Computed values

OFR2 run on Al₄P₃As (space group R3m, #160) finished: mean atomic volume = 21 A^3/atom
r2SCAN meta-GGA run on Al2PSb (space group R3m), at 4 GPa finished: ΔV/V = -5.114 %